Calculations on the reaction SiCl4(g) → SiCl3* + Cl* (dissociative adsorption; SiCl3 goes to the Ge atom and Cl to the Si atom) at neighbouring atoms of two dimers in one row (bare Si and bare Ge) on otherwise H-covered Si(001) with a (2×1) reconstruction (periodic surface cell, 2.36 nm²) with transition-state theory on HSE06-D3(BJ)//r2SCAN+rVV10 (remark: r2SCAN+rVV10 missed its lab check on barriers) yield a log₁₀ of the first-order rate constant for reaction from the adsorbed state, in s⁻¹, at 800 °C of 10.6 and a log₁₀ of the first-order rate constant for reaction from the adsorbed state, in s⁻¹, at 1000 °C of 10.9. With CCSD(T)//ωB97X-D3(BJ), we obtain for the electron-induced loss of a singly charged oxygen cation from gas-phase RhOF leaving neutral RhF and 2 free electrons (remark: not checked against measurements; a large triples correction) a thermodynamic threshold energy at 0 K of 17.80 eV. Calculations on an O atom (bonded to 4 In; to 3 In without the defect; 3.02 Å from the defect) at interstitial H (charge -1; as H on metal; nearest metals In at 1.9 Å, In at 2.0 Å, In at 2.9 Å, In at 3.1 Å and In at 3.1 Å) in amorphous In₂O₃ with LAK on r2SCAN geometries (remark: such values missed their lab check; a learned potential made the glass; usually not the lowest form at this charge) yield a ¹⁷O quadrupolar coupling constant C_Q of -2.49 MHz. Calculations on TiCl₄ over Ru(0001) partly covered by a (2×2) O adlayer of one-quarter monolayer in hcp threefold hollows (coverage 0.99 per nm², reacted: split into TiCl3 (on O and Ru) and Cl (on Ru), 1 Ti-Cl bond opened) with vdW-DF2 (remark: not checked against measurements; other products may be lower) yield a reactive adsorption energy relative to the gas-phase molecule (negative = exothermic) of -1.98 eV.